Simulation summary

monoclinic InSe by HSE06+D3(BJ) (remark: doubtful: it includes the strain energy of another functional's geometry) => formation energy per atom -0.60 eV/atom; vs experiment: InSe (phase not stated): formation enthalpy = -120 kJ/mol
Rh$_6$NiCu (C2/m) by GGA-PBEsol => mean density of states in a window of roughly ±0.2 eV centred on E$_F$ 1.308 states/eV per atom, spin polarization near the Fermi level -4.75 %, maximum spin magnetic moment on a single atom 0.486 μ_B